| Crystal | System | Method | Remark | Solution energy per atom at the most stable site relative to triplet O2 gas [eV] |
|---|---|---|---|---|
| an extra O atom in amorphous ZrB2 | in one cell, at the most stable site, with nearby atoms Zr 2.10, Zr 2.12, Zr 2.14, Zr 2.19 Å away, without zero-point energy | r2SCAN | not checked against measurements; a learned potential made the glass | -4.40 |